Computed values

LiIr3 (space group Imm2, no. 44) by r²SCAN → 11 component of the elastic stiffness tensor in Voigt notation 571 GPa, 12 component of the elastic stiffness tensor in Voigt notation 135 GPa, 13 component of the elastic stiffness tensor in Voigt notation 166 GPa, 22 component of the elastic stiffness tensor in Voigt notation 441 GPa, 23 component of the elastic stiffness tensor in Voigt notation 176 GPa, 33 component of the elastic stiffness tensor in Voigt notation 445 GPa
Zr2Pd2Al (space group C2/c) by r²SCAN → 44 component of the elastic stiffness tensor in Voigt notation 40.6 GPa, 55 component of the elastic stiffness tensor in Voigt notation 37.0 GPa, 66 component of the elastic stiffness tensor in Voigt notation 54.7 GPa, 15 component of the elastic stiffness tensor in Voigt notation -19.5 GPa, 25 component of the elastic stiffness tensor in Voigt notation 5.8 GPa, 35 component of the elastic stiffness tensor in Voigt notation 6.4 GPa
MnIr2Ga8 (space group C2/m, no. 12) by r²SCAN → 44 component of the elastic stiffness tensor in Voigt notation 17.1 GPa, 55 component of the elastic stiffness tensor in Voigt notation 37.4 GPa, 66 component of the elastic stiffness tensor in Voigt notation 62.4 GPa, 15 component of the elastic stiffness tensor in Voigt notation 8.2 GPa, 25 component of the elastic stiffness tensor in Voigt notation -9.4 GPa, 35 component of the elastic stiffness tensor in Voigt notation 29.8 GPa
wurtzite HgTe by r²SCAN+rVV10 → 11 component of the elastic stiffness tensor in Voigt notation 60.7 GPa, 12 component of the elastic stiffness tensor in Voigt notation 37.5 GPa, 13 component of the elastic stiffness tensor in Voigt notation 28.9 GPa, 33 component of the elastic stiffness tensor in Voigt notation 74.0 GPa, 44 component of the elastic stiffness tensor in Voigt notation 10.6 GPa
Cr2GeO4F2 (space group Pnma) by r²SCAN+U → 44 component of the elastic stiffness tensor in Voigt notation 95.0 GPa, 55 component of the elastic stiffness tensor in Voigt notation 85.2 GPa, 66 component of the elastic stiffness tensor in Voigt notation 77.4 GPa
Ca2MgZn2 (space group Immm) by r²SCAN → 44 component of the elastic stiffness tensor in Voigt notation 15.1 GPa, 55 component of the elastic stiffness tensor in Voigt notation 27.6 GPa, 66 component of the elastic stiffness tensor in Voigt notation 34.2 GPa
Mg2Co12P7 (space group P-6, no. 174) by r²SCAN → 11 component of the elastic stiffness tensor in Voigt notation 332 GPa, 12 component of the elastic stiffness tensor in Voigt notation 164 GPa, 13 component of the elastic stiffness tensor in Voigt notation 145 GPa, 33 component of the elastic stiffness tensor in Voigt notation 274 GPa, 44 component of the elastic stiffness tensor in Voigt notation 111 GPa
Ba3Al2(HPO3)6 (space group R-3, no. 148) by r²SCAN → 11 component of the elastic stiffness tensor in Voigt notation 104 GPa, 12 component of the elastic stiffness tensor in Voigt notation 37.0 GPa, 13 component of the elastic stiffness tensor in Voigt notation 49.9 GPa, 33 component of the elastic stiffness tensor in Voigt notation 149 GPa, 44 component of the elastic stiffness tensor in Voigt notation 43.6 GPa, 14 component of the elastic stiffness tensor in Voigt notation -2.4 GPa
Cu2AgZn6 (space group C2/m, no. 12) by r²SCAN → 44 component of the elastic stiffness tensor in Voigt notation 78.5 GPa, 55 component of the elastic stiffness tensor in Voigt notation 53.1 GPa, 66 component of the elastic stiffness tensor in Voigt notation 88.7 GPa, 15 component of the elastic stiffness tensor in Voigt notation -30.5 GPa, 25 component of the elastic stiffness tensor in Voigt notation -2.8 GPa, 35 component of the elastic stiffness tensor in Voigt notation 24.1 GPa
YWB3 (space group P2_1/m, no. 11) by r²SCAN → 11 component of the elastic stiffness tensor in Voigt notation 429 GPa, 12 component of the elastic stiffness tensor in Voigt notation 81.8 GPa, 13 component of the elastic stiffness tensor in Voigt notation 126 GPa, 22 component of the elastic stiffness tensor in Voigt notation 491 GPa, 23 component of the elastic stiffness tensor in Voigt notation 106 GPa, 33 component of the elastic stiffness tensor in Voigt notation 422 GPa
La5Ge2C2 (space group Pbam, no. 55) by r²SCAN → 11 component of the elastic stiffness tensor in Voigt notation 76.5 GPa, 12 component of the elastic stiffness tensor in Voigt notation 37.7 GPa, 13 component of the elastic stiffness tensor in Voigt notation 44.5 GPa, 22 component of the elastic stiffness tensor in Voigt notation 92.8 GPa, 23 component of the elastic stiffness tensor in Voigt notation 40.2 GPa, 33 component of the elastic stiffness tensor in Voigt notation 117 GPa
BiF3 (space group Pnma) by r²SCAN → 11 component of the elastic stiffness tensor in Voigt notation 137 GPa, 12 component of the elastic stiffness tensor in Voigt notation 79.3 GPa, 13 component of the elastic stiffness tensor in Voigt notation 48.0 GPa, 22 component of the elastic stiffness tensor in Voigt notation 195 GPa, 23 component of the elastic stiffness tensor in Voigt notation 54.6 GPa, 33 component of the elastic stiffness tensor in Voigt notation 42.5 GPa
Y2Pd3GaAl4 (space group P-4m2) by r²SCAN → 11 component of the elastic stiffness tensor in Voigt notation 124 GPa, 12 component of the elastic stiffness tensor in Voigt notation 100 GPa, 13 component of the elastic stiffness tensor in Voigt notation 97.0 GPa, 33 component of the elastic stiffness tensor in Voigt notation 148 GPa, 44 component of the elastic stiffness tensor in Voigt notation 38.5 GPa, 66 component of the elastic stiffness tensor in Voigt notation 32.6 GPa
stannite-type CuZn2InSe4 by r²SCAN → 11 component of the elastic stiffness tensor in Voigt notation 84.7 GPa, 12 component of the elastic stiffness tensor in Voigt notation 52.4 GPa, 13 component of the elastic stiffness tensor in Voigt notation 52.7 GPa, 33 component of the elastic stiffness tensor in Voigt notation 85.3 GPa, 44 component of the elastic stiffness tensor in Voigt notation 37.5 GPa, 66 component of the elastic stiffness tensor in Voigt notation 36.6 GPa
C12H12AgN3O3S (space group P-1, no. 2) by r²SCAN+rVV10 → 44 component of the elastic stiffness tensor in Voigt notation 3.9 GPa, 55 component of the elastic stiffness tensor in Voigt notation 9.3 GPa, 66 component of the elastic stiffness tensor in Voigt notation 6.1 GPa, 14 component of the elastic stiffness tensor in Voigt notation -1.6 GPa, 15 component of the elastic stiffness tensor in Voigt notation 4.6 GPa, 16 component of the elastic stiffness tensor in Voigt notation 3.2 GPa
CoMn2O6 (space group C2/m) by r²SCAN+U+rVV10 → 11 component of the elastic stiffness tensor in Voigt notation 110 GPa, 12 component of the elastic stiffness tensor in Voigt notation 51.6 GPa, 13 component of the elastic stiffness tensor in Voigt notation 99.7 GPa, 22 component of the elastic stiffness tensor in Voigt notation 366 GPa, 23 component of the elastic stiffness tensor in Voigt notation 47.7 GPa, 33 component of the elastic stiffness tensor in Voigt notation 141 GPa
CuC2O2N2H10Cl2 (space group P-1, no. 2) by r²SCAN+rVV10 → 24 component of the elastic stiffness tensor in Voigt notation -7.3 GPa, 25 component of the elastic stiffness tensor in Voigt notation -4.3 GPa, 26 component of the elastic stiffness tensor in Voigt notation 3.1 GPa, 34 component of the elastic stiffness tensor in Voigt notation -6.4 GPa, 35 component of the elastic stiffness tensor in Voigt notation 4.8 GPa, 36 component of the elastic stiffness tensor in Voigt notation -0.5 GPa
Sc6GeS3 (space group P2_1/m, no. 11) by r²SCAN → 44 component of the elastic stiffness tensor in Voigt notation 56.5 GPa, 55 component of the elastic stiffness tensor in Voigt notation 32.9 GPa, 66 component of the elastic stiffness tensor in Voigt notation 65.1 GPa, 15 component of the elastic stiffness tensor in Voigt notation 2.9 GPa, 25 component of the elastic stiffness tensor in Voigt notation 5.1 GPa, 35 component of the elastic stiffness tensor in Voigt notation -7.8 GPa
Sn2Se3 (space group Cc, no. 9) by r²SCAN+rVV10 → 11 component of the elastic stiffness tensor in Voigt notation 34.8 GPa, 12 component of the elastic stiffness tensor in Voigt notation 4.6 GPa, 13 component of the elastic stiffness tensor in Voigt notation 21.9 GPa, 22 component of the elastic stiffness tensor in Voigt notation 28.9 GPa, 23 component of the elastic stiffness tensor in Voigt notation 13.4 GPa, 33 component of the elastic stiffness tensor in Voigt notation 50.7 GPa
Mg4TiN4 (space group P-1, no. 2) by r²SCAN → 45 component of the elastic stiffness tensor in Voigt notation 12.5 GPa, 46 component of the elastic stiffness tensor in Voigt notation -2.8 GPa, 56 component of the elastic stiffness tensor in Voigt notation 0.3 GPa
Ba5Bi2O10 (space group Cc, no. 9) by r²SCAN → 46 component of the elastic stiffness tensor in Voigt notation 1.6 GPa
HfNiRhPd (space group Pmmm, no. 47) by r²SCAN → 44 component of the elastic stiffness tensor in Voigt notation 133 GPa, 55 component of the elastic stiffness tensor in Voigt notation 116 GPa, 66 component of the elastic stiffness tensor in Voigt notation 125 GPa
Li3SbO4 (space group P2/c, no. 13) by r²SCAN → 46 component of the elastic stiffness tensor in Voigt notation -25.7 GPa
CaMg30CoO32 (space group P4/mmm, no. 123) by r²SCAN+U → 11 component of the elastic stiffness tensor in Voigt notation 303 GPa, 12 component of the elastic stiffness tensor in Voigt notation 95.0 GPa, 13 component of the elastic stiffness tensor in Voigt notation 95.7 GPa, 33 component of the elastic stiffness tensor in Voigt notation 306 GPa, 44 component of the elastic stiffness tensor in Voigt notation 148 GPa, 66 component of the elastic stiffness tensor in Voigt notation 147 GPa